Calculated properties

Calculations on SrPdAl3 (Cmcm) with r²SCAN yield a mean Bader charge (Sr) of 1.33 e, a mean Bader charge (Pd) of -2.41 e and a mean Bader charge (Al) of 0.36 e.
With r²SCAN, we obtain for LiAuSb (F-43m, #216) a nearest neighbours (Au–Sb) of 2.76 Å and a nearest neighbours (Li–Sb) of 2.76 Å.
With r²SCAN, we obtain for In2Al (I4/mcm, #140) a volume of 23 Å³ per atom.
With r²SCAN shifted to the HSE06 gap, we obtain for Li6MoN4 (P42/nmc) an onset of direct absorption at 1 per μm of 4.16 eV, a computed onset above band gap of 0.31 eV, an onset of direct absorption at 10 per μm of 4.28 eV, a direct absorption at 589 nm of 0.00 per μm and an efficiency of an ideal solar cell 0.5 μm thick by direct absorption of 0.0 %.
With r²SCAN, we obtain for Sr2ZrIrO6 (Fm-3m, #225) a bulk modulus of 185 GPa.
Calculations on SrMg3Rh (Pm-3m) with r²SCAN yield a mean Bader basin volume (Sr) of 23.9 Å³, a mean Bader basin volume (Mg) of 12.3 Å³ and a mean Bader basin volume (Rh) of 67.9 Å³.
With r²SCAN+rVV10, we obtain for C14H10O2 (P-1, #2) an elastic constant (C45) of 3.3 GPa, an elastic constant (C46) of -1.9 GPa and an elastic constant (C56) of -0.2 GPa.
With r²SCAN, we obtain for Hf6FeAl2 (P-62m, #189) a sizes of spin moments (with spin-orbit coupling, Fe) of 1.26 μB.
With r²SCAN, we obtain for BaAgScS3 (Cmcm, #63) a mean Bader basin volume (Ag) of 18.1 Å³, a mean Bader basin volume (Ba) of 25.8 Å³, a mean Bader basin volume (Sc) of 10.7 Å³ and a mean Bader basin volume (S) of 27.5 Å³.
Calculations on Tl3Cu2PdF9 (P-3m1) with HSE06 yield a computed least direct gap of 2.86 eV.
With r²SCAN, we obtain for Na2Ga2SeS2 (C2/m, #12) an electron density of states mass of 0.33 m_e, an effective density of conduction states at 300 K of 4.8e+18 per cm³, a distance to the next conduction band of 1.13 eV, a hole mass of 0.79 m_e, a hole density of states mass of 1.7 m_e and an effective density of valence states at 300 K of 5.7e+19 per cm³.
Calculations on Mg8Ir2Pt (Immm) with r²SCAN yield a states at the Fermi level of 0.37 per eV per atom.
With r²SCAN, we obtain for ordered In0.4Ga0.4Al0.2 (P4/mbm, #127) an electrons per atom (filled shells, In 5s) of 1.2, a band centre from the Fermi level (filled shells, In 5s) of -4.35 eV, an electrons per atom (filled shells, In 5p) of 1.6, a band centre from the Fermi level (filled shells, In 5p) of -4.04 eV, an electrons per atom (filled shells, Ga 4s) of 1.2 and a band centre from the Fermi level (filled shells, Ga 4s) of -5.87 eV.
Calculations on Y2MgCu2 (P4/mbm, #127) with r²SCAN yield an absorption of a small sphere in water (400 to 700 nm) of 25 μm²/μm³ and an absorption of a small sphere in water (700 to 1350 nm) of 5.5 μm²/μm³.
With r²SCAN, we obtain for Ti2Rh9Zn (P4/mmm, #123) a permittivity at 633 nm (ε1) of -13 and a permittivity at 633 nm (ε2) of 37.
With r²SCAN+rVV10, we obtain for the 121Sb Mössbauer spectrum of UBiSb (P4/nmm, #129) an isomer shift against InSb (Sb) of 0.57 mm/s, a quadrupole coupling (Sb) of -4.71 mm/s, a field gradient Vzz (Sb) of 10.8 ×10²¹ V/m² and a field gradient's asymmetry (Sb) of 0.67.
Calculations on Ti2Ta3B6 (Cmmm, #65) with r²SCAN yield an electrons per atom (filled shells, Ti 3d) of 2.8, a band centre from the Fermi level (filled shells, Ti 3d) of -2.01 eV, an electrons per atom (filled shells, Ta 5d) of 3.9, a band centre from the Fermi level (filled shells, Ta 5d) of -3.49 eV, an electrons per atom (filled shells, B 2p) of 2.6 and a band centre from the Fermi level (filled shells, B 2p) of -4.74 eV.
With r²SCAN, we obtain for Pd8Ga2Se (C2/m) an elastic constant (C46) of 6.8 GPa.
With r²SCAN, we obtain for Pd5Ge (Cmmm, #65) a states at the Fermi level per eV per atom of its element (Pd 4d) of 0.50, a states at the Fermi level per eV per atom of its element (Ge 4s) of 0.12 and a states at the Fermi level per eV per atom of its element (Ge 4p) of 0.22.
With r²SCAN+rVV10, we obtain for Ba2Ca2BiSbO (I4mm, #107) a field gradient Vzz (O) of 0.45 ×10²¹ V/m², a field gradient's asymmetry (O) of 0.00, a quadrupole coupling size (O) of 0.280 MHz and a highest NQR line (O) of 0.084 MHz.
Calculations on HfTiMo (Amm2, #38) with r²SCAN yield a formation energy of 0.0 eV per atom.
Calculations on Hf4Zr2Ga3N3 (C2/c, #15) with r²SCAN yield a states at the Fermi level of 0.33 per eV per atom.
With r²SCAN, we obtain for BaAu4Sn (Cmcm, #63) a plasma frequency of 4.28 eV, a rms Fermi velocity of 9.08 ×10⁵ m/s, a resistivity times mean free path of 25.7 ×10⁻¹⁶ Ω m², a lowest plasma frequency of 3.53 eV, a highest plasma frequency of 4.87 eV and a resistivity times mean free path along best axis of 19.9 ×10⁻¹⁶ Ω m².
Calculations on rock-salt ytterbium monoxide with r²SCAN yield a unscreened plasma energy of free electrons of 1.13 eV, a lowest plasmon of 14.35 eV, a sunlight absorbed by an opaque piece of 61 %, a daylight through a 10 nm film of 58 % and a mean interband ε2 from 800 to 2500 nm of 18.